First-principles data

| compound | space group | system | theory | remark | result |
|---|---|---|---|---|---|
| amorphous HfO2 with 6.7 OH per nm² | - | reaction O-H* + Hf(NMe2)4 → O-Hf(NMe2)3* + HNMe2 (Hf(NMe2)4 = tetrakis(dimethylamido)hafnium) at a full inhibitor layer of CF3COOH (bound by CF3COOH + OH* → C2O2F3* + H2O; 4.2 per nm²), less one molecule per cell,, 1.19 nm² cell | r2SCAN+rVV10 | not checked against measurements; one patch of a glass that a learned potential made | energy change of reaction from isolated reactants to adsorbed products -1.18 eV; reaction energy from the separated reactants to the separated products -0.86 eV |
| gas-phase dissociative ionization e⁻ + HfF3(NMe2) → HfF2(NMe2) + F⁺ + 2 e⁻ | - | - | ωB97M-V//ωB97X-D3(BJ) | not checked against measurements | thermochemical threshold at 0 K 24.33 eV |
| H2S adsorbed on Cu(100), with half a layer of Cl in fourfold hollows (c(2×2)) | - | molecular adsorption, coverage 0.99 nm⁻² | r2SCAN+rVV10 | not checked against measurements | adsorption energy E$_{ads}$ (negative = exothermic) -0.17 eV |
| CdI2-type hafnium disulphide | - | Ta interstitial | HSE | a lower state may be missing; a less sure level; unreliable, as a larger cell changes the relaxation energy greatly; this method missed its lab check on levels | lattice reorganization energy λ (h⁺ capture, initial q = +2) 0.34 eV |
| S substituting for Si at the coincidence interface of tetragonal MoSi2(110) with two sheets of graphene | - | most stable site, one solute atom per 0.71 nm², matched at 4:13 surface cells, rotated by 13.9°, graphene strained by 2.1% and 1.8% | r2SCAN+rVV10 | an idealized interface, with no sites tried inside the graphene | solute-to-nearest-Si distance for the S solute 2.10 Å; solute-to-nearest-Mo distance for the S solute 2.45 Å; Bader charge of the S solute -1.18 e; Voronoi polyhedral volume of the S solute atom 18.6 Å3 |
| Si(111), with one H on each top Si atom | - | etch step (*Si)3SiH + I(g) → (*Si)3Si• + HI(g) (I• taking H), 1.15 nm² cell | rev-vdW-DF2//r2SCAN+rVV10 | r2SCAN+rVV10 missed its lab check on barriers; semilocal DFT tends to lower or remove radicals' barriers; the saddle may be that of another motion; without the halogen atom's spin-orbit coupling | E$_{TS}$ (relative to separated reactants) -0.16 eV |
| aqueous-phase Al(OH)$_{2}$(H$_{2}$O)-SbH$_{2}$ | - | initial state, bond at the dash not yet attacked | ωB97M-V/SMD//B3LYP-D4 | - | Wiberg bond order between the central Al and the leaving Sb 0.86; partial charge on the central Al from IAO population analysis 1.28 e; IAO atomic charge on the departing Sb atom -0.09 e; highest occupied MO energy -8.032 eV; E$_{LUMO}$ (possibly a diffuse state) 0.600 eV |
| gas-phase reaction Ta(NEt)I3 → Ta(NEt)I2 + I | - | - | ωB97M(2)//PBE0-D3(BJ) | - | bond dissociation enthalpy (BDE) at 298 K 341.2 kJ mol⁻¹ |
| beta-gallia | C2/m, monoclinic | Ge substitutional on Ga, defect of charge +1 on a tetrahedral Ga site, directional average, phonon scattering by free carriers not included | r2SCAN + T-matrix and Boltzmann transport | this method missed its lab check on dopants that give free carriers; the defect's scattering is probably a little low | phononic thermal conductivity at room temperature with 1 × 10¹⁷ defects per cubic centimeter 18.7 W/(m K); phonon heat conductivity for 1 × 10¹⁸ defects per cubic centimetre at room temperature 18.7 W/(m K); κ$_{lat}$(300 K) at a defect concentration of 1×10¹⁹ cm⁻³ 18.7 W/(m K); lattice thermal conductivity at room temperature for a defect concentration of 1 × 10²⁰ cm⁻³ 18.1 W/(m K); lattice thermal conductivity κ$_{L}$ (300 K, 1e21 defects/cm³) 14.9 W/(m K) |
| gaseous WO2Et2 | - | name: diethyldioxotungsten | ωB97X-D3(BJ) | - | vibrational zero-point energy 3.702 eV |
| slab model of the monoclinic ZrO$_{2}$ (001) surface (P21/c, free-standing, 6 cation layers) | - | 1 O removed per 27 Å² of each surface, with 2 F added in place of each | LDA on r2SCAN+rVV10 geometries | not checked against measurements | surface energy (mean of both faces, relative to the crystal and free HF and H2O at 0 K) 0.03 J m-2; energy with respect to the bulk monoclinic (P21/c) phase and isolated HF and H$_{2}$O molecules at 0 K 8.2 meV per cation; E(products) − E(reactants) per O replaced by 2 F when the clean slab reacts with HF and liberates H$_{2}$O -3.033 eV; vacuum-level difference ΔE$_{vac}$ between the two sides (absolute value) 0.00 eV |
| gas-phase dissociative ionization e⁻ + GeMe2(OMe) → GeMe(OMe) + CH3⁺ + 2 e⁻ | - | - | CCSD(T)//ωB97X-D3(BJ) | not checked against measurements | thermochemical threshold at 0 K 11.33 eV |
| amorphous In-Zn oxide (In:Zn = 5:1) | - | O atom (bonded to 3 In and 1 Zn; 3.75 Å from the defect) at interstitial H (charge +1; as a hydroxyl; nearest metals Zn at 2.2 Å, In at 2.5 Å, In at 2.5 Å, Zn at 2.7 Å and In at 2.8 Å) | r²SCAN | not checked against measurements; a learned potential made the glass; without the cell's charged background, about 0.2 eV higher per unit of positive charge; with the core hole its sign may differ | initial-state O 1s core-level shift (CLS) from the mean O binding energy in the defect-free film -0.27 eV; initial-state O 1s core-level shift (CLS) from the same atom's binding energy in the pristine structure 0.00 eV |
| InGaZnO$_{4}$ in a low-density amorphous state at 5.24 g/cm³ | - | Ga atom (neighbours O at 1.84, 1.86, 1.87 and 1.89 Å; nearest metal Ga at 3.07 Å; 6.39 Å from the defect) at an O vacancy holding one H (charge 0; as H on metal; the missing O was bonded to 1 In and 2 Zn; nearest metals Zn at 1.9 Å, In at 2.4 Å, Zn at 2.9 Å, Ga at 3.1 Å and Ga at 3.4 Å) | HSE06 on r2SCAN geometries | a learned potential made the glass; the structure isn't a minimum in HSE06; this form is never the stable one in HSE06 | N$_{s}$↑ − N$_{s}$↓ in the atom's PAW sphere 0.002 electrons; p-electron spin moment of the atom within its PAW sphere 0.001 electrons; net spin of d character in the atom's projector augmented-wave sphere 0.001 electrons |
| (101)-oriented α-cristobalite SiO$_{2}$ with a single-silanol surface concentration of 4.9 × 10¹⁴ cm⁻² | - | W atom (in Cl4W; bonded to 4 Cl, and to O of the surface) of the adsorbed product of the step O-H* + WCl5 → O-WCl4* + HCl, 0.61 nm⁻² coverage | PBEsol ΔSCF on r2SCAN+rVV10 geometries | its lab check passed, but had no case like this; its calibration, in a metal, may not carry over; the product may have lower forms; about the mean of a spin-split line; functionals disagree widely; less sure for a transition metal in a compound | tungsten 4f7/2 ionisation energy referred to the adsorbate-free surface's vacuum level after calibration against a single measured line 41.04 eV |
| 4H-carborundum | P6$_{3}$mc, hexagonal | Mn substitutional on C, 4H phase, quasicubic C site, +2 charge state, spin moment 3 μ$_{B}$, Mn displaced into an interstitial–vacancy-like configuration, without scattering by free carriers, direction-averaged | PBEsol (partly with r2SCAN force constants) + T-matrix and Boltzmann transport | the same calculation in r2SCAN missed its lab check on dopants that give free carriers; the defect's scattering is probably a little low; leaves out scattering by the defect's spin or reorientation; from a small supercell, whose images affect the defect strongly | phononic thermal conductivity at room temperature with 1 × 10¹⁷ defects per cubic centimeter 422 W/(m K); phonon heat conductivity for 1 × 10¹⁸ defects per cubic centimetre at room temperature 397 W/(m K); κ$_{lat}$(300 K) at a defect concentration of 1×10¹⁹ cm⁻³ 287 W/(m K); lattice thermal conductivity at room temperature for a defect concentration of 1 × 10²⁰ cm⁻³ 127 W/(m K) |